Calculated properties

## RuGaAl intermetallic (P4/nmm)
r²SCAN results
ρ_calc: 7.91 g/cm3
cohesive energy E_c: 4.80 eV/atom
density of states at the Fermi level: 0.07 per eV per atom

## lithium copper oxide (Li₂CuO₂) (Immm)
r²SCAN results
ρ_calc: 3.75 g/cm3
cohesive energy E_c: 4.10 eV/atom
expt.: density 3.68 g/cm³ (single crystal, X-ray diffraction)

## copper sulfide (Cu₆S₅) (P3̄m1)
r²SCAN results
ρ_calc: 5.06 g/cm3
energy above the lowest-energy combination of other phases: 109 meV/atom
cohesive energy E_c: 3.64 eV/atom
density of states at the Fermi level: 0.53 per eV per atom

## lithium palladium copper hydride (Li₂PdCuH₆) (Fm3̄m)
r²SCAN results
ρ_calc: 3.96 g/cm3
energy above the lowest-energy combination of other phases: 42 meV/atom
cohesive energy E_c: 2.72 eV/atom
density of states at the Fermi level: 0.13 per eV per atom